A (010)-oriented surface of orthorhombic MgZn₂Te₃ (space group Imm2, #44) (against: water) was studied in band alignment in G0W0 (on r²SCAN's bands), where its quasiparticle ionisation energy (IE) from G_0W_0 equals 6.61 eV, its electron affinity from one-shot GW equals 3.66 eV, its CBM energy above the H⁺/H₂ redox level at pH 7 (G₀W₀) equals 0.36 eV, its G0W0 driving force for oxygen evolution at pH 7 equals 1.35 eV and its lower of the G0W0 driving forces for HER and OER on the most stable facet at pH 7 equals 0.36 eV.
A (100)-oriented surface of cubic PbTiO₃ was studied in band alignment in G0W0 (on r²SCAN's bands) (remark: about 0.8 eV more on a face of like energy; the crystal distorts in a learned potential), where its quasiparticle ionisation energy (IE) from G_0W_0 equals 6.12 eV, its electron affinity from one-shot GW equals 3.16 eV and its hole barrier height from Si (G0W0, most stable facet) equals 0.18 eV. When PbTiO3 (P4mm) is measured, the ionisation energy is 6.9 eV (valence band maximum relative to vacuum).